crystal  space group  case  theory  remark  defect formation energy [eV]
Mg₂AlNbO₆  R3, #146  neutral Al vacancy defect (VAl), 40-atom cell, from the pure elements  MACE-MPA-0+D3(BJ) (machine-learned potential)  -  11.01
ordered TiSi₀.₇₅Ge₀.₂₅  P2/m, #10  neutral Ge antisite on the Si site (GeSi) (site 3 of 3), 32-atom cell, from the pure elements  GGA-PBE  doubtful: it includes the strain energy of another functional's geometry  0.27
Ni₃IrSi₄  Pm, #6  neutral Ir antisite on the Ni site (IrNi) (site 2 of 3), 32-atom cell, from the pure elements  GGA-PBEsol  -  -0.29
HfS₂  P6₃mc, #186  neutral H interstitial (Hᵢ), 24-atom cell, Hf-rich  GGA-PBEsol  doubtful: it includes the strain energy of another functional's geometry  0.64
delta-Pd₂Al₃  -  neutral B interstitial (Bᵢ), 30-atom cell, Al-rich  r2SCAN meta-GGA  -  2.73
ZrRuP  P31m, #157  neutral Ru antisite on the P site (RuP) (next to 6 Ru and 3 Zr), 27-atom cell, from the pure elements  GGA-PBEsol  -  2.41
ordered Ge₀.₅Si₀.₅O₂  C222₁, #20  neutral O interstitial (Oᵢ), 24-atom cell, from the pure elements  MACE-MPA-0 (machine-learned potential)  -  1.69
Li2PdH4  I4/mmm  neutral H vacancy, 28-atom cell, from the pure elements  GGA-PBEsol  -  1.19
TiNb₄CN₄  C2/m, #12  neutral Nb vacancy defect (VNb) (next to 2 C and 4 N), 30-atom cell, from the pure elements  PET-OMat-S (machine-learned potential)  -  1.31
CsLiH4SO5  Cm  neutral O vacancy (site 1 of 4), 24-atom cell, from the pure elements  PBE+D3(BJ)  doubtful: it includes the strain energy of another functional's geometry  3.65
WN  P3m1, #156  neutral W vacancy defect (VW), 36-atom cell, N-rich  DFT-LDA  doubtful: it includes the strain energy of another functional's geometry  1.45
HgBa₂CuO₄  P4/mmm, #123  neutral Hg interstitial (Hgᵢ), 32-atom cell, from the pure elements  GGA-PBEsol  -  1.17
ordered Ga₀.₅Al₀.₅As  P3m1, #156  neutral As vacancy defect (VAs) (site 5 of 6), 36-atom cell, from the pure elements  GGA-PBE  doubtful  3.06
TiO2-II  Pbcn  neutral O vacancy, 24-atom cell, O-rich  SevenNet-l3i5 (machine-learned potential)  -  4.92
Hf4SeS3Te4  -  neutral Te vacancy (site 2 of 2) in a sheet, 36-atom cell, from the pure elements  MACE-MPA-0 (machine-learned potential)  -  1.63
Au₂S₃I  R3̄m, #166  neutral I vacancy defect (VI), 24-atom cell, from the pure elements  GGA-PBE  doubtful: it includes the strain energy of another functional's geometry  -0.03
ordered Ga₀.₂₅Al₀.₇₅Sb  P1, #1  neutral Sb antisite on the Al site (SbAl) (site 3 of 3), 32-atom cell, from the pure elements  MACE-MPA-0 (machine-learned potential)  -  1.14
Sc₆GaAlC₂  P4/mmm, #123  neutral Sc vacancy defect (VSc) (site 1 of 3), 30-atom cell, from the pure elements  SevenNet-l3i5 (machine-learned potential)  -  3.52
LuScSi₂O₇  C2, #5  neutral O vacancy defect (VO) (site 3 of 4), 33-atom cell, from the pure elements  GGA-PBE  -  5.36
InGaS₃  R32, #155  neutral In antisite on the Ga site (InGa), 30-atom cell, from the pure elements  AM05  doubtful: it includes the strain energy of another functional's geometry  0.01
Ge₂SiC  Pmn2₁, #31  neutral C vacancy defect (VC), 32-atom cell, from the pure elements  GGA-PBEsol  -  1.41
ordered Sn₀.₂₅Si₀.₂₅Ge₀.₅  R3m, #160  neutral Ge vacancy defect (VGe) (next to 1 Si and 3 Sn), 28-atom cell, from the pure elements  GGA-PBEsol  doubtful: it includes the strain energy of another functional's geometry  1.52
L10 FePt  P4/mmm  neutral Pt vacancy, 32-atom cell, Pt-rich  MACE-MPA-0 (machine-learned potential)  -  2.19
Mo₃SnS₈  P6̄m2, #187  neutral Mo vacancy defect (VMo) (site 1 of 2), 36-atom cell, from the pure elements  rev-vdW-DF2  -  5.83
Cd₂HgS₂Se  P3m1, #156  neutral Cd vacancy defect (VCd) (next to 1 S and 3 Se), 24-atom cell, from the pure elements  GGA-PBEsol  doubtful: it includes the strain energy of another functional's geometry  3.52
ordered Ga₀.₅Al₀.₅N  Pm, #6  neutral Ga vacancy defect (VGa) (site 4 of 4), 32-atom cell, from the pure elements  GGA-PBEsol  -  7.62
K₃Cl₂Br  P3̄m1, #164  neutral Cl antisite on the Br site (ClBr), 36-atom cell, from the pure elements  vdW-DF-cx  doubtful: it includes the strain energy of another functional's geometry  -0.27
MgZn₂S₂Se  P3m1, #156  neutral Mg vacancy defect (VMg), 24-atom cell, from the pure elements  GGA-PBE  -  5.22
WIr₃O₈  Immm, #71  neutral Ir vacancy defect (VIr) (site 1 of 2), 24-atom cell, from the pure elements  GGA-PBE  -  1.17
Ta2O5  Cmmm  neutral Ta vacancy, 28-atom cell, O-rich  optB86b-vdW  doubtful: it includes the strain energy of another functional's geometry  3.20
Be4TeSe3  P-43m  neutral Se interstitial, 32-atom cell, from the pure elements  r²SCAN+rVV10  doubtful: it includes the strain energy of another functional's geometry  2.69
SnGe₃Si₂N₈  C2, #5  neutral Ge antisite on the Si site (GeSi), 28-atom cell, from the pure elements  SevenNet-l3i5 (machine-learned potential)  -  2.38